{"formula": "trigonal CdZnO₂", "sg": "P3m1", "case": "In_Cd (site 2 of 2), 1 in 8", "xc": "PET-OMat-S (machine-learned potential)", "substitution energy [eV]": -0.99}
{"formula": "tetragonal LiAlO₂ (lithium aluminum oxide)", "sg": "P4₁2₁2", "case": "Mg_Li, 1 in 8", "xc": "GGA-PBE", "lattice constant a [Å]": 5.283, "lattice constant c [Å]": 6.359, "mean distance from the doped site to its 4 nearest neighbours [Å]": 2.027, "change in volume per atom [%]": 2.989}
{"formula": "rhombohedral BTO", "sg": "R3m", "case": "under -1.6% of biaxial strain in the (0001) plane", "xc": "GGA-PBE", "lattice constant a [Å]": 5.647, "lattice constant c [Å]": 7.132, "observed": "unstrained BaTiO3 (rhombohedral, R3m): a = 5.656, c = 6.951 Å (hexagonal axes)"}
{"formula": "Ge4H", "case": "sheet, with F for the outermost H", "xc": "GGA-PBE", "ionization energy [eV]": 6.96}